Calculated properties

We ran r²SCAN+U on orthorhombic Ti2O3 (Pbcn, No. 60) and found that its maximum local moment m_max is 0.68 Bohr magnetons, its saturation magnetisation μ_0M_s is 0.00 T and its energy change from FM to the most stable non-FM ordering is -19 meV per magnetic atom.